First-principles data

Al5NAs2Sb2 [R3m] was studied in r2SCAN, where its formation energy equals -0.3 eV/atom.

TiNb2Si2 [P4/mbm] was studied in MS-B86bl (remark: doubtful: it includes the strain energy of another functional's geometry), where its formation energy equals -0.8 eV/atom.

Within PBEsol, Hf2Ag [Cmmm] is found to have a formation energy of 0.1 eV/atom.

Within rev-vdW-DF2, VSnNbS6 [Cm, no. 8] is found to have a formation energy of -0.8 eV/atom.

Within MACE-MPA-0+D3(BJ) (machine-learned potential), HgAlGaSe2Te2 [C2, no. 5] is found to have a formation energy of -0.4 eV/atom.

Within PBEsol, InAl6Sb7 [R3] is found to have a formation energy of -0.1 eV/atom.

Ti3C [Cmcm, no. 63] was studied in PBEsol, where its formation energy equals -0.4 eV/atom.

MgCdZn4O6 [P3m1] was studied in SCAN (remark: doubtful: it includes the strain energy of another functional's geometry), where its formation energy equals -1.8 eV/atom.